ZrTiTa₂V₄Ge₄ in Pmm2, No. 25, (1,1) superlattice | DFT-HSE06 | density of states within about 0.4 eV of the Fermi energy 0.299 states/eV per atom